Calculated properties

* a-InGaZnO (In:Ga:Zn = 4:2:3), O atom (bonded to 2 In, 1 Ga and 1 Zn; 3.61 Å from the defect) at an O vacancy (charge +2; the missing O was bonded to 1 In, 1 Ga and 2 Zn; nearest metals Zn at 2.3 Å, Zn at 2.3 Å, Ga at 2.9 Å, Ga at 3.2 Å and In at 3.7 Å): r²SCAN (remark: such values missed their lab check; a learned potential made the glass; includes a lasting rearrangement of the glass) quadrupole coupling C_Q of ¹⁷O 3.08 MHz, field-gradient asymmetry η 0.80